Simulation summary

* Sr2HfPbO6 in Amm2, No. 38, at the lattice parameters of Sr2HfTiO6: DFT-LDA mean distance to the nearest neighbour 2.106 Å, mean distance from the Pb site to its 4 nearest neighbours 2.011 Å
* RhCo3Ni4Al8 in P4/mmm, No. 123, +2.4% [001] uniaxial strain, lateral dimensions fixed: DFT-LDA mean distance to the nearest neighbour 2.466 Å, shortest distance from Ni to its first shell of neighbours 2.474 Å, longest distance from Ni to its first shell of neighbours 2.864 Å